Calculated properties

According to DFT (r2SCAN), the (2 0 1) facet of Pt3Ge2 in Pnma has an E_surf of 1.17 J m-2.
At the DFT (r2SCAN) level, the (0 1 1) facet of Hf15NbO32 in P1 (remark: may be polar) shows an E_surf of 1.28 J m-2.
At the DFT (r2SCAN) level, the (2 0 1) facet of CuPdS2 in C2/m shows an E_surf of 0.29 J m-2.
According to r²SCAN+D4, the (0 1 0) facet of BiAlSe3 in Ama2 has an E_surf of 0.08 J m-2.
According to r²SCAN+rVV10, the (1 0 0) facet of BiAl2S4 in P4/nnc has an E_surf of 0.39 J m-2.
According to DFT (r2SCAN), the (0 1 0) facet of Gd3Ni2Ga9 in Immm has an E_surf of 1.23 J m-2.
According to DFT (r2SCAN), the (10-11) facet of Ti5TaC3 in P-3m1 has an E_surf of 2.77 J m-2.
At the r²SCAN+rVV10 level, the (1 1 1) facet of CaTl2Bi in P4/mmm shows an E_surf of 0.54 J m-2.
According to DFT (r2SCAN), the (101) surface of Sr2Pd in Pnma has an E_surf of 0.40 J m-2.
At the DFT (r2SCAN) level, the (11-22) surface of LaSiO3F in P-62c shows an E_surf of 1.03 J m-2.
At the DFT (r2SCAN) level, the (100) surface of Nb2C in Pnma shows an E_surf of 3.30 J m-2.
According to r²SCAN+rVV10, the (11-20) facet of SrZn4Te5 in P3m1 has an E_surf of 0.26 J m-2.